Within HSE06, Sr$_4$P$_2$O (P2$_1$/m, #11) is found to have a calculated direct band gap of 1.03 eV and a calculated electronic band gap E$_g$ with SOC included of 1.03 eV.
Cs6H2Br3F (C2/m) was studied in HSE06, where its calculated direct band gap equals 4.29 eV and its calculated electronic band gap E$_g$ with SOC included equals 4.24 eV.
Within HSE06, Ba$_3$B$_2$N$_4$ (Immm, #71) is found to have a calculated direct band gap of 2.66 eV and a calculated electronic band gap E$_g$ with SOC included of 2.50 eV.
Within HSE06, MoTmO$_4$F (P2$_1$/c, #14) (remark: 4f levels left out) is found to have a calculated direct band gap of 5.36 eV.
TcHgO$_4$F (C2/m, #12) was studied in HSE06, where its calculated direct band gap equals 3.90 eV, its calculated electronic band gap E$_g$ with SOC included equals 3.66 eV and its calculated lowest direct bandgap including spin-orbit interaction equals 3.80 eV.
RbTbSe$_2$O$_8$ (P$\bar{3}$, #147) was studied in HSE06 (remark: 4f levels left out), where its calculated direct band gap equals 6.15 eV.
PaSr$_2$K$_3$Te$_6$ (C2/m, #12) was studied in HSE06, where its calculated direct band gap equals 2.35 eV, its calculated electronic band gap E$_g$ with SOC included equals 2.05 eV and its calculated lowest direct bandgap including spin-orbit interaction equals 2.14 eV.
NpPbLi$_2$Cl$_8$ (P$\bar{1}$, #2) was studied in HSE06, where its calculated direct band gap equals 2.93 eV.